formula & space group & case & theory & remark & CBM effective mass [m0] \\
\hline
Li6SbAs & #129 & 2 + 2 superlattice & r²SCAN & - & 0.39 \\
SnPt3S8 & #164 & - & r2SCAN+D3(BJ) & - & 0.60 \\
AgZnSH & #166 & - & GGA-PBEsol & - & 0.56 \\
PbGe2Cl6 & C2/m & - & r²SCAN & - & 0.53 \\
AgZn2AlSe2S2 & Fmm2 & - & r²SCAN & - & 0.18 \\
Ca2ZnO3 & #71 & - & GGA-PBEsol & - & 0.36 \\
B2CS & #122 & - & LDA & - & 0.36 \\
HgGa4P4Se & #160 & - & MS0 & - & 0.10 \\
K2MgCdSb2 & #115 & - & WC & - & 0.12 \\
LiZrPtGa & #216 & - & SCAN+rVV10 & - & 2.01 \\
Li2BaP2 & #139 & - & SCAN+rVV10 & - & 0.40 \\
Ge2Bi2S2Te3 & #160 & - & OFR2 & - & 0.24 \\
BaCaW2O8 & #82 & - & mTASK & doubtful & 3.43 \\
Mg3BN3 & #176 & - & r²SCAN & - & 0.33 \\
SrCa2Sb2 & P-3m1 & - & GGA-PBEsol & - & 0.53 \\
Zn2SeTe & P3m1 & - & GAM & - & 0.08 \\
Pd3PtAg2S6 & #164 & - & r²SCAN & doubtful & 0.27 \\
TiSi5C6 & #156 & - & rev-vdW-DF2 & - & 0.51 \\
BaSrHfS4 & #11 & - & r²SCAN & - & 0.64 \\
Ca2LaBiO6 & #12 & - & AM05 & - & 0.56 \\
Mg2Hg2ZnTe5 & #160 & - & BLYP+D3 & - & 0.06 \\
Rb2AuF & R-3m & - & TPSS & - & 0.48 \\
Li3TaTe4 & #215 & - & r²SCAN & - & 1.33 \\
ZnCdHfO4 & Amm2 & - & M11-L & - & 0.31 \\